Q: What does DFT (r2SCAN) give for Ti₂Al₃Ir₃ (#166)?
A: The average volume per atom is 15 Å³/atom.

Task: estimate the DFT (r2SCAN) result for Rb₄HgP₂ (#166).
Answer: average electron effective mass 0.30 m0

Task: estimate the DFT-PBEsol result for Au5Sn4Bi (P3m1).
Answer: ΔEf -0.1 eV/atom

Task: estimate the DFT-PBEsol result for LaMn₂Si₂N (#65).
Answer: distance from N to its farthest first-shell neighbor 1.975 angstrom

Task: estimate the hybrid DFT (HSE06) result for LiS (#194) (biaxial ε∥ = +3%, (0001) plane).
Answer: average volume per atom 17 Å³/atom

Task: estimate the DFT (r2SCAN) result for Y₂Ni₂CGe₂ (#12) (at 16 GPa).
Answer: N(E) within ~0.2 eV of EF 0.629 states/eV per atom

Q: What does WC give for Ti4HfSiN2 (P-6m2)?
A: The calculated energy gap is 0.0 eV.

Task: estimate the BEEF-vdW result for RbSmO₂ (#166).
Answer: N(E) within ~0.2 eV of EF 1.168 states/eV per atom, mean Fermi speed 0.598 10⁵ m/s, near-EF spin polarization 100 % and largest single-site spin moment (m_max) 5.054 Bohr magnetons

Task: estimate the DFT (LDA) result for C₆HBr₂N₃O₆ (#5) (remark: doubtful).
Answer: harmonic average of the effective mass of holes over crystal directions 4.104 m0

Q: What does hybrid DFT (HSE06) give for Pb₄CdS₄Te (#87)?
A: The calculated minimum direct band gap is 1.501 eV.

Q: What does DFT (r2SCAN) give for NiAgCuAl (#47)?
A: The average volume per atom is 13 Å³/atom.

Q: What does DFT-PBEsol give for VRuNiSi₃ (#25)?
A: The N(E) within ~0.2 eV of EF is 0.440 states/eV per atom.

Task: estimate the SevenNet-l3i5 (machine-learned potential) result for Al₇As₃Sb₄ (#160).
Answer: average volume per atom 27 Å³/atom

Task: estimate the AM05 result for V₇Mo (#123).
Answer: N(E) within ~0.2 eV of EF 1.513 states/eV per atom

Q: What does DFT-PBEsol give for Ta₄Au (#87)?
A: The compression modulus is 209 GPa.

Q: What does DFT (LDA) give for ScGeIO₆ (#149) (at the lattice parameters of ScPbIO₆)?
A: The calculated minimum direct band gap is 1.844 eV.

Task: estimate the hybrid DFT (HSE06) result for PtSn₄S₁₀ (#164) (remark: doubtful: it includes the strain energy of another functional's geometry).
Answer: ΔEf -0.4 eV/atom

Q: What does DFT-PBEsol give for Zr2PtSiGe (I4/m) (remark: without LO-TO splitting)?
A: The highest phonon wavenumber at q = 0 (without LO–TO splitting) is 389 cm-1.

Q: What does vdW-DF3-opt2 give for Rb₄PtAs₂ (#166)?
A: The average volume per atom is 39 Å³/atom.

Task: estimate the TPSS result for Rh2O3(II)-type In₂O₃ (shear strain of +3.6% between the [001] and [010] directions).
Answer: average electron effective mass 0.14 m0
Experiment gives unstrained In2O3 (Ia-3) an electron mass of 0.3 m_e (density-of-states).

Task: estimate the DFT-PBEsol result for CaNiGa₆ (#123).
Answer: N(E) within ~0.2 eV of EF 0.279 states/eV per atom, Voigt–Reuss–Hill shear modulus 35.99 GPa, VRH-averaged elastic modulus E 93.54 GPa, C11 131.0 GPa, C12 34.56 GPa and C13 60.61 GPa

Task: estimate the mBJ result for Sr2ZnO2Cl2 (C2/m) (remark: doubtful).
Answer: harmonic average of the effective mass of holes over crystal directions 3.284 m0

Q: What does DFT-PBEsol give for Al₃LuSc₂O₉ (#156)?
A: The average volume per atom is 12 Å³/atom.

Task: estimate the rMS-RPBEl result for HfZrCo2Zn2 (Amm2) (remark: doubtful: it includes the strain energy of another functional's geometry).
Answer: ΔEf -0.4 eV/atom